Simulation summary

| crystal | symmetry | functional | remark | result |
|---|---|---|---|---|
| La₃Se₂S | #71 | r²SCAN+rVV10 | - | Re(ε) at 633 nm -1.9; ε″(633 nm) 2.2 |
| Rb₂MnSO₄F₃ | #14 | r²SCAN+U | - | rubidium 4p occupation number per atom 6.0; occupied Rb 4p band centre relative to the VBM -8.78 eV; manganese 3d occupation number per atom 4.8; occupied Mn 3d band centre relative to the VBM -3.66 eV; sulfur 3p occupation number per atom 1.2; occupied S 3p band centre relative to the VBM -6.47 eV |
| YbRbP₄O₁₂ | #14 | DFT-r2SCAN | - | rubidium 4p occupation number per atom 6.0; occupied Rb 4p band centre relative to the VBM -8.26 eV; ytterbium 5d occupation number per atom 1.2; occupied Yb 5d band centre relative to the VBM -3.73 eV; ytterbium 4f occupation number per atom 13; occupied Yb 4f band centre relative to the VBM -1.16 eV |
| VTiKBr₆ | #15 | r²SCAN+U+rVV10 | - | potassium 3p occupation number per atom 6.0; occupied K 3p band centre relative to the VBM -13.35 eV; titanium 3d occupation number per atom 2.4; occupied Ti 3d band centre relative to the VBM -2.55 eV; vanadium 3d occupation number per atom 3.7; occupied V 3d band centre relative to the VBM -0.79 eV |
| InPt₂Si₂ | #12 | DFT-r2SCAN | - | elastic constant C44 51.5 GPa; elastic constant C55 49.5 GPa; elastic constant C66 51.8 GPa; elastic constant C15 -0.8 GPa; elastic constant C25 -11.4 GPa; elastic constant C35 -20.7 GPa |
| Pt₂Ni₃La | #65 | DFT-r2SCAN | - | modulus of the Ni atomic spin moment with SO coupling 0.53 μ_B; modulus of the Pt atomic spin moment with SO coupling 0.14 μ_B; total spin mag. moment incl. SO coupling 1.53 μB per formula unit |
| GaNiBO₄ | #63 | r²SCAN+U | - | largest magnetic moment from the spin density integrated over an atomic sphere 1.71 μ_B; altermagnetic stabilisation energy, min E_other − min EAM -5.3 meV per magnetic atom |
| Fe3Al3Si2 | P-1 | DFT-r2SCAN | - | avg. Bader charge (Fe) -1.60 e; avg. Bader charge (Al) 1.73 e; avg. Bader charge (Si) -0.20 e |
| TaTiTe₄ | #12 | r²SCAN+rVV10 | - | Re(ε) at 633 nm 3.4; ε″(633 nm) 6.2 |
| AuKBr₂ | #166 | r²SCAN+rVV10 | - | formation energy from the elements -0.93 eV atom⁻¹ |
| LiPb2GaBr6 | R3 | r²SCAN+rVV10 | - | bromine 4p occupation number per atom 5.4; occupied Br 4p band centre relative to the VBM -2.36 eV |
| CuZn2SbSe4 | I-42m | r²SCAN+rVV10 | - | first-neighbor distance r(Cu–Se) 2.40 angstrom; first-neighbor distance r(Zn–Se) 2.47 angstrom; first-neighbor distance r(Sb–Se) 2.77 angstrom |
| KInMo2O8 | Pnma | DFT-HSE06 | - | calculated band gap Eg 5.30 eV |
| Ru₄Mn₃V | #47 | DFT-r2SCAN | - | μ_0M_s 1.12 T; spin polarisation P(EF) 63 % |
| PuNdN₂I | #11 | DFT-r2SCAN | 4f levels left out | calculated band gap Eg 0.74 eV |
| LaFeIn2 | Cmcm | DFT-r2SCAN | - | EFG Vzz (La) 5.59 ×10²¹ V/m²; electric field gradient asymmetry η at the lanthanum nucleus 0.16; La NQCC (absolute value) 27.8 MHz; maximum lanthanum nuclear quadrupole resonance (NQR) frequency 5.95 MHz; EFG Vzz (Fe) -3.49 ×10²¹ V/m²; electric field gradient asymmetry η at the iron nucleus 0.62 |
| PtRhSi | #216 | DFT-r2SCAN | - | imaginary part of the dielectric constant due to interband transitions at 3 eV 6.6; imaginary part of the dielectric constant due to interband transitions at 5 eV 8.2 |
| Mo₆Fe₄Mg₃O₂₄ | #2 | r²SCAN+U | - | formation energy from the elements -2.05 eV atom⁻¹ |
| LaTl₂LiBr₆ | #14 | r²SCAN+rVV10 | - | calculated lowest direct bandgap 3.91 eV; calculated E_gap with SO coupling 3.70 eV |
| RhCr₃V₄ | #123 | DFT-r2SCAN | - | V/N 12.9 A^3/atom |
| Mn₂Sr₂O₅ | #123 | r²SCAN+U | - | formation energy from the elements -2.54 eV atom⁻¹ |
| VInTl₂Cl₆ | #2 | r²SCAN+U+rVV10 | - | hole effective mass at 22 degrees from the direction perpendicular to the bc plane 2.5 mₑ; hole mass mh at 19 degrees from [011̄] 3.5 mₑ; hole mass mh at 12 degrees from [011] 5.9 mₑ |
| ZnCo₂Si | #225 | DFT-r2SCAN | - | calculated band gap Eg 0.00 eV |
| BaMoN3 | C2/m | DFT-r2SCAN | - | effective mass of electrons along the crystallographic b axis 0.96 mₑ; effective mass of conduction electrons along a direction inclined 5° to the reciprocal lattice vector a* 13 mₑ; electron effective mass at 5° from the c axis 16 mₑ |